| crystal | symmetry | functional | result |
|---|---|---|---|
| C3H14FGe2InN2O7 | P-1 | r²SCAN+rVV10 | valence-band hole effective mass at an angle of 11° to a 14 m0; m* of holes at 7° from the c-axis 16 m0 |
| tetragonal CuPd₉W₂ | #123 | r²SCAN | modulus of the W atomic spin moment with SO coupling 0.00 μB |
| hexagonal Al₃Ge₂PtSr₃ | #189 | r²SCAN | NN Pt–Al separation 2.77 angstrom; NN Al–Ge separation 2.91 angstrom; NN Sr–Pt separation 3.09 angstrom |
| monoclinic CrO₉Se₃ | #9 | r²SCAN | conduction-band density-of-states effective mass 1.5 m0; effective DOS Nc (T = 300 K) 4.4e+19 cm⁻³; energy offset of the next same-spin conduction band 0.43 eV; absolute energy difference between the majority- and minority-spin conduction band edges 1.58 eV; effective hole mass 6.8 m0; density of states effective mass of holes 5.3 m0 |
| tetragonal InPdTi₂ | #123 | r²SCAN | ρλ product along the least favorable axis 18.2 ×10⁻¹⁶ Ω m² |
| tetragonal CaGaRh₂Si | #107 | r²SCAN | real relative permittivity (n² − k²) at 633 nm -0.39; Im(ε) at 633 nm 18 |
| Rb2PdPu3O12 | R-3 | r²SCAN+U | magnetic moment on the palladium atom 0.05 μB; magnetic moment on the plutonium atom 1.97 μB |
| cubic Nd₆Pd₁₃Zn₄ | #229 | r²SCAN | unscreened Drude ħω_p 2.95 eV; first (lowest) plasmon energy 10.72 eV; plasmonic FOM (−Re ε/Im ε) at 633 nm 0.22; opaque-surface solar absorptance α_sol 44 %; luminous transmittance T_lum for a 10 nm thin film 29 %; mean imaginary part of the interband dielectric function from 800 to 2500 nm 38 |
| cubic Co₆PtSc₁₂ | #204 | r²SCAN | density of states at the Fermi level 0.80 per eV per atom |
| orthorhombic As₃Bi₂Sb | #59 | r²SCAN+rVV10 | NN Sb–As separation 2.73 angstrom; NN Bi–As separation 2.87 angstrom |
| tetragonal Au₄Ge₃La₂Zn | #115 | r²SCAN | La 5d contribution to N(EF) in states per eV per La atom 0.66; La 4f contribution to N(EF) in states per eV per La atom 0.11; Au 5d contribution to N(EF) in states per eV per Au atom 0.094; Zn 3d contribution to N(EF) in states per eV per Zn atom 0.007; Ge 4s contribution to N(EF) in states per eV per Ge atom 0.034; Ge 4p contribution to N(EF) in states per eV per Ge atom 0.31 |
| ZnWO3F2 | Cmcm | r²SCAN shifted to the HSE06 gap | direct optical absorption onset E_onset at 1 μm⁻¹ 5.27 eV; computed absorption onset relative to the band gap 0.20 eV; direct optical absorption onset E_onset at 10 μm⁻¹ 5.83 eV; direct absorption coefficient at 589 nm 0.00 per μm; η_max of an ideal 0.5 μm thick solar cell (direct transitions only) 0.0 % |